formula, case, functional, remark, result
regular-density glassy SiO2 (structure created by bond switching), "reaction Si-O + HF → Si-F + H-O of one molecule with one Si-O bond, at one 1.64 Å bond picked for a low product, with the attacked Si bonded to 4 O, and the leaving O to 2 Si at an angle of 143° to the bond, at the transition state", r2SCAN+rVV10, the glass is a bond-switching model, Bader charge of the attacked Si 3.26 e; Bader charge of the leaving O -1.56 e; Bader charge of the molecule's F -0.79 e; Bader charge of the transferred H 0.69 e
amorphous-phase La2Si2O7, "reaction Si-O + H2O → Si-OH + H-O of one molecule with one Si-O bond, at one 1.64 Å bond picked as typical, with the attacked Si bonded to 4 O, and the leaving O to 1 Si and 2 La at angles of 95° and 118° to the bond, at the transition state", r2SCAN+rVV10, a learned potential made the glass; other bonds change too; the highest of 3 saddles; a higher saddle may lie on the way, Bader charge of the attacked Si 3.19 e; Bader charge of the leaving O -1.36 e; Bader charge of the molecule's O -1.41 e; Bader charge of the transferred H 0.63 e
B-doped silica glass with B/Si = 4/15 (simulated as Si30B8O72), "reaction Si-O + HF → Si-F + H-O of one molecule with one Si-O bond, at one 1.63 Å bond picked as typical, with the attacked Si bonded to 4 O, and the leaving O to 2 Si at an angle of 124° to the bond, before the molecule comes", r2SCAN+rVV10, the glass is a bond-switching model, Bader charge of the attacked Si 3.25 e; Bader charge of the leaving O -1.63 e
amorphous Si44N62H26 (a model of SiN:H at 20 at.% H concentration), "reaction Si-N + NH3 → Si-NH2 + H-N of one molecule with one Si-N bond, at one 1.79 Å bond picked for a low transition state and for a low product, with the attacked Si bonded to 1 H and 3 N, and the leaving N to 1 H and 2 Si at angles of 109° and 136° to the bond, at the transition state", r2SCAN+rVV10, the glass is a bond-switching model, Bader charge of the attacked Si 3.01 e; Bader charge of the leaving N -1.81 e; Bader charge of the molecule's N -1.51 e; Bader charge of the transferred H 0.52 e
hydrogenated amorphous silicon carbonitride (SiCN:H) with 39% H (modelled as Si36N22C28H54), "reaction Si-H + HCl → Si-Cl + H2 of one molecule with one Si-H bond, at one 1.49 Å bond picked for a low transition state, with the attacked Si bonded to 1 H, 1 N and 2 C, and the leaving H to 1 Si, in the product", r2SCAN+rVV10, the glass is a bond-switching model, Bader charge of the attacked Si 2.88 e; Bader charge of the molecule's Cl -0.78 e
amorphous-phase Y2Si2O7, "reaction Si-O + H2O → Si-OH + H-O of one molecule with one Si-O bond, at one 1.66 Å bond picked as typical, with the attacked Si bonded to 4 O, and the leaving O to 1 Si and 2 Y at angles of 99° and 126° to the bond, with the molecule beside it, before it reacts", r2SCAN+rVV10, a learned potential made the glass; other bonds change too, Bader charge of the attacked Si 3.21 e; Bader charge of the leaving O -1.54 e; Bader charge of the molecule's O -1.37 e; Bader charge of the transferred H 0.63 e
OSG network (SiCOH) of composition Si27C18O45H54 with 1.5 silicon atoms per CH3 group, "reaction Si-CH3 + HCl → Si-Cl + CH4 of one molecule with one Si-CH3 bond, at one 1.84 Å bond picked as typical, with the attacked Si bonded to 3 O and 1 C, and the leaving C to 3 H and 1 Si at angles of 107°, 112° and 113° to the bond, at the transition state", r2SCAN+rVV10, the glass is a bond-switching model, Bader charge of the attacked Si 3.16 e; Bader charge of the leaving C -0.39 e; Bader charge of the molecule's Cl -0.72 e; Bader charge of the transferred H 0.04 e
amorphous SiBCN with 8 at.% H (Si28B24N54C8H10 model), "reaction Si-N + HF → Si-F + H-N of one molecule with one Si-N bond, at one 1.74 Å bond picked as typical, with the attacked Si bonded to 4 N, and the leaving N to 1 B and 2 Si at angles of 116° and 121° to the bond, at the transition state", r2SCAN+rVV10, the glass is a bond-switching model; other bonds change too; the attacked bond doesn't fully break, Bader charge of the attacked Si 3.12 e; Bader charge of the leaving N -2.20 e; Bader charge of the molecule's F -0.79 e; Bader charge of the transferred H 0.61 e
organosilicate glass (SiCOH) with CH2 as a quarter of its bridges (modelled as Si32C16O48H32), "reaction Si-C + HF → Si-F + H-C of one molecule with one Si-C bond, at one 1.87 Å bond picked for a low product, with the attacked Si bonded to 2 O and 2 C, and the leaving C to 2 H and 2 Si at angles of 107°, 111° and 116° to the bond, in the product", r2SCAN+rVV10, the glass is a bond-switching model, Bader charge of the attacked Si 3.16 e; Bader charge of the leaving C -0.77 e; Bader charge of the molecule's F -0.86 e; Bader charge of the transferred H 0.00 e
amorphous Si4O5N2, "reaction Si-O + H2O → Si-OH + H-O of one molecule with one Si-O bond, at one 1.62 Å bond picked as typical, with the attacked Si bonded to 4 O, and the leaving O to 2 Si at an angle of 128° to the bond, before the molecule comes", r2SCAN+rVV10, a learned potential made the glass, Bader charge of the attacked Si 3.26 e; Bader charge of the leaving O -1.62 e
hydrogenated amorphous silicon carbonitride (SiCN:H) with 21% H (modelled as Si46N32C26H28), "reaction Si-C + HF → Si-F + H-C of one molecule with one Si-C bond, at one 1.96 Å bond picked for a low transition state, with the attacked Si bonded to 1 N and 3 C, and the leaving C to 4 Si at angles of 85°, 110° and 132° to the bond, before the molecule comes", r2SCAN+rVV10, the glass is a bond-switching model, Bader charge of the attacked Si 2.73 e; Bader charge of the leaving C -2.64 e
Si-rich a-SiN:H with 13 at.% H (Si52N56H16 model), "reaction Si-Si + HF → Si-F + H-Si of one molecule with one Si-Si bond, at one 2.33 Å bond picked as typical, with the attacked Si bonded to 3 N and 1 Si, and the leaving Si to 2 N and 2 Si at angles of 102°, 111° and 134° to the bond, before the molecule comes", r2SCAN+rVV10, the glass is a bond-switching model, Bader charge of the attacked Si 2.49 e; Bader charge of the leaving Si 1.45 e
Si36O75H6 model of amorphous SiO2 with a 1:6 OH-to-Si ratio, "reaction Si-OH + H2O → Si-OH + H2O of one molecule with one Si-OH bond, at one 1.61 Å bond picked as typical, with the attacked Si bonded to 4 O, and the leaving O to 1 H and 1 Si at an angle of 127° to the bond, before the molecule comes", r2SCAN+rVV10, the glass is a bond-switching model, Bader charge of the attacked Si 3.26 e; Bader charge of the leaving O -1.48 e
amorphous-phase Si2N2O, "reaction Si-N + NH3 → Si-NH2 + H-N of one molecule with one Si-N bond, at one 1.75 Å bond picked as typical, with the attacked Si bonded to 4 N, and the leaving N to 3 Si at angles of 90° and 151° to the bond, in the product", r2SCAN+rVV10, a learned potential made the glass, Bader charge of the attacked Si 3.13 e; Bader charge of the leaving N -1.99 e; Bader charge of the molecule's N -1.66 e; Bader charge of the transferred H 0.45 e
"a-SiOC (9 at.% C, H-free, Si42C10O64 supercell)", "reaction Si-O + HF → Si-F + H-O of one molecule with one Si-O bond, at one 1.6 Å bond picked as typical, with the attacked Si bonded to 3 O and 1 C, and the leaving O to 2 Si at an angle of 131° to the bond, before the molecule comes", r2SCAN+rVV10, the glass is a bond-switching model, Bader charge of the attacked Si 3.14 e; Bader charge of the leaving O -1.63 e
amorphous SiC:H dielectric whose H atomic fraction is 42% (represented by Si40C44H60), "reaction Si-H + HCl → Si-Cl + H2 of one molecule with one Si-H bond, at one 1.49 Å bond picked for a low transition state and for a low product, with the attacked Si bonded to 1 H and 3 C, and the leaving H to 1 Si, in the product", r2SCAN+rVV10, the glass is a bond-switching model, Bader charge of the attacked Si 2.79 e; Bader charge of the molecule's Cl -0.78 e
amorphous SiOCN with 11% H (modelled as Si40O40N18C10H14), "reaction Si-O + H2 → Si-H + H-O of one molecule with one Si-O bond, at one 1.63 Å bond picked as typical, with the attacked Si bonded to 2 O, 1 N and 1 C, and the leaving O to 2 Si at an angle of 126° to the bond, with the molecule beside it, before it reacts", r2SCAN+rVV10, the glass is a bond-switching model, Bader charge of the attacked Si 3.05 e; Bader charge of the leaving O -1.64 e; Bader charge of the molecule's attacking H -0.02 e; Bader charge of the transferred H 0.03 e
amorphous Si44O66 cell representing SiOₓ at x = 1.5, "reaction Si-Si + HF → Si-F + H-Si of one molecule with one Si-Si bond, at one 2.34 Å bond picked as typical, with the attacked Si bonded to 2 O and 2 Si, and the leaving Si to 4 Si at angles of 96°, 97° and 104° to the bond, at the transition state", r2SCAN+rVV10, the glass is a bond-switching model; other bonds change too, Bader charge of the attacked Si 1.88 e; Bader charge of the leaving Si 0.22 e; Bader charge of the molecule's F -0.76 e; Bader charge of the transferred H -0.57 e
a-Si:H with C_H = 10 at.% (simulation cell: H12Si108), "reaction Si-H + H2 → Si-H + H2 of one molecule with one Si-H bond, at one 1.49 Å bond picked as typical, with the attacked Si bonded to 1 H and 3 Si, and the leaving H to 1 Si, before the molecule comes", r2SCAN+rVV10, a learned potential made the glass, Bader charge of the attacked Si 0.79 e; Bader charge of the leaving H -0.62 e
OSG (SiCOH) with one methyl group per Si atom (modeled as Si22C22O33H66), "reaction Si-CH3 + NH3 → Si-NH2 + CH4 of one molecule with one Si-CH3 bond, at one 1.84 Å bond picked for a low product, with the attacked Si bonded to 3 O and 1 C, and the leaving C to 3 H and 1 Si at angles of 110°, 112° and 112° to the bond, in the product", r2SCAN+rVV10, the glass is a bond-switching model, Bader charge of the attacked Si 3.22 e; Bader charge of the molecule's N -1.65 e
organosilicate glass (SiCOH) with one methyl group to three Si (modelled as Si30C10O55H30), "reaction Si-O + NH3 → Si-NH2 + H-O of one molecule with one Si-O bond, at one 1.62 Å bond picked for a low transition state, with the attacked Si bonded to 4 O, and the leaving O to 2 Si at an angle of 122° to the bond, before the molecule comes", r2SCAN+rVV10, the glass is a bond-switching model, Bader charge of the attacked Si 3.26 e; Bader charge of the leaving O -1.63 e
amorphous-phase Hf2Si2O5N2, "reaction Si-N + H2O → Si-OH + H-N of one molecule with one Si-N bond, at one 1.69 Å bond picked as typical, with the attacked Si bonded to 2 O and 2 N, and the leaving N to 3 Si at angles of 120° and 151° to the bond, before the molecule comes", r2SCAN+rVV10, a learned potential made the glass, Bader charge of the attacked Si 3.16 e; Bader charge of the leaving N -2.32 e
amorphous-phase Si3N4, "reaction Si-N + H2 → Si-H + H-N of one molecule with one Si-N bond, at one 1.74 Å bond picked as typical, with the attacked Si bonded to 4 N, and the leaving N to 3 Si at angles of 93° and 145° to the bond, before the molecule comes", r2SCAN+rVV10, a learned potential made the glass, Bader charge of the attacked Si 3.04 e; Bader charge of the leaving N -2.31 e